According to HSE06, CoSb2-type IrN2 (biaxially strained by +1.2% in the (010) plane) has a lattice constant a of 4.860 Å, a lattice constant b of 4.856 Å, a lattice constant c of 4.901 Å, a density of 13.30 g/cm³, a mean distance to the nearest neighbour of 1.623 Å and a shortest distance from N to its first shell of neighbours of 1.420 Å.